First-principles data

With RPBE, we obtain for the (110) cubic BN surface (11.5-Å-thick slab) an EA of 4.01 eV. When BN (cubic, F-43m) is measured, the electron affinity is -0.3 eV.
Calculations on the (010) Al<sub>3</sub>P<sub>2</sub>As surface (No. 44) (11.8-Å-thick slab) with DFT-PBE yield an EA of 4.34 eV.
Calculations on the (010) ordered Sc<sub>0.6</sub>Al<sub>0.4</sub>N surface (No. 71) (4.4-Å-thick slab) with DFT-PBE yield an EA of 2.68 eV.
With r2SCAN+D4, we obtain for a two-dimensional structure of CdCl2-type MgCl<sub>2</sub> (number of layers: 3) an EA of 1.82 eV.
With PW91, we obtain for a two-dimensional structure of BiSb<sub>3</sub>Te<sub>6</sub> (No. 8) (number of layers: 2) an EA of 4.37 eV.
Calculations on a sheet of 2H-WTe2 (P63/mmc) (4 layers) with DFT-r2SCAN yield an EA of 3.72 eV.
Calculations on the (100) ordered LiBiSe<sub>1.5</sub>S<sub>0.5</sub> surface (No. 44) (11.2-Å-thick slab) with PBE0@PBE yield an EA of 3.52 eV.
With HSE06@PBE, we obtain for the (11-20) ordered Ga<sub>0.5</sub>Al<sub>0.5</sub>As surface (No. 156) (10.1-Å-thick slab) an EA of 3.68 eV.
With HSE06@PBE, we obtain for a two-dimensional structure of Sn<sub>2</sub>BiSb<sub>3</sub>Te<sub>8</sub> (No. 8) (number of layers: 2) an EA of 4.16 eV.
With PBE+D3(BJ), we obtain for a two-dimensional structure of ordered BiSbS<sub>1.5</sub>Te<sub>1.5</sub> (No. 8) (1-layer) (remark: doubtful) an EA of 4.99 eV.
Calculations on a sheet of BiSbSTe2 with PW91 (remark: doubtful) yield an EA of 5.05 eV.
Calculations on the (100) Ga<sub>2</sub>AlSb<sub>3</sub> surface (No. 44) (4.3-Å-thick slab) with DFT-PBEsol yield an EA of 3.85 eV.
With rev-vdW-DF2, we obtain for a two-dimensional structure of GeSb<sub>2</sub>Se<sub>4</sub> (remark: doubtful) an EA of 4.96 eV.
Calculations on the (100) MgSiO<sub>3</sub> surface (No. 12) (15.5-Å-thick slab) with DFT-PBEsol yield an EA of 3.26 eV.
With r2SCAN+D3(BJ)-ATM, we obtain for a sheet of WSSe (Pm) (3 layers) (remark: doubtful) an EA of 3.44 eV.
Calculations on a sheet of GaTe (under +2.4% of biaxial strain in its plane) with DFT-HSE06 yield an EA of 3.82 eV.
Calculations on the (11-20) ordered CuIn<sub>0.5</sub>Al<sub>0.5</sub>O<sub>2</sub> surface (No. 164) (4.6-Å-thick slab) with PBEsol+U yield an EA of 4.23 eV.
With rev-vdW-DF2, we obtain for a two-dimensional structure of ordered GeS<sub>0.5</sub>Se<sub>0.25</sub>Te<sub>0.25</sub> (No. 6) (number of layers: 2) (remark: doubtful) an EA of 3.89 eV.
With DFT-PBEsol, we obtain for the (010) ordered AlP<sub>0.25</sub>As<sub>0.5</sub>Sb<sub>0.25</sub> surface (No. 8) (10.2-Å-thick slab) an EA of 4.64 eV.
Calculations on the (11-20) Cs<sub>2</sub>AgGaCl<sub>6</sub> surface (No. 164) (14.8-Å-thick slab) with DFT-PBE yield an EA of 3.38 eV.
Calculations on a two-dimensional structure of BiSbTe<sub>3</sub> (No. 160) (number of layers: 3) with PBE+D3(BJ) (remark: doubtful) yield an EA of 4.43 eV.
With HSE06+D3(BJ), we obtain for a two-dimensional structure of 4H-GaSe (1-layer) an EA of 3.42 eV. Experimentally, GaSe (phase not stated) has an electron affinity of 3.35 eV.
Calculations on the (11-20) ordered Cd<sub>0.5</sub>Zn<sub>0.5</sub>S<sub>0.5</sub>Se<sub>0.5</sub> surface (No. 160) (8.0-Å-thick slab) with DFT-PBEsol yield an EA of 4.09 eV.
With PBE+D3(BJ), we obtain for a two-dimensional structure of ordered W<sub>0.5</sub>Mo<sub>0.5</sub>Se<sub>2</sub> (No. 51) (1-layer) an EA of 3.66 eV.
Calculations on the (11-20) surface of ZnSiP2 (P3m1) (3.7 Å film) with DFT-PBE yield an EA of 4.17 eV.
With PBE+D3(BJ), we obtain for the (10-10) wurtzite MgSe surface (No. 186) (14.6-Å-thick slab) an EA of 3.57 eV.
With DFT (LDA), we obtain for the (11-20) surface of GaAlN2 (P3m1) (9.5 Å film) an EA of 3.92 eV.
Calculations on the (11-20) ordered GaP<sub>0.25</sub>As<sub>0.75</sub> surface (No. 160) (4.0-Å-thick slab) with DFT-PBEsol yield an EA of 3.54 eV.
Calculations on the (11-20) ordered In<sub>0.6</sub>Ga<sub>0.4</sub>As<sub>0.6</sub>Sb<sub>0.4</sub> surface (No. 160) (6.6-Å-thick slab) with SCAN yield an EA of 4.45 eV.
With r2SCAN+D3(BJ), we obtain for the (0001) hexagonal LaCl<sub>3</sub> surface (6.6-Å-thick slab) an EA of 3.32 eV.
With DFT-PBEsol, we obtain for the (10-10) facet of low quartz (SiO<sub>2</sub>) (11.4-Å-thick slab) an EA of 4.82 eV. Experimentally, SiO2 (phase not stated) has an electron affinity of 0.9 eV.
With DFT-PBE, we obtain for a two-dimensional structure of ordered Sn<sub>0.5</sub>Ge<sub>0.5</sub>S<sub>0.5</sub>Se<sub>0.5</sub> (No. 26) (number of layers: 3) (remark: doubtful) an EA of 4.22 eV.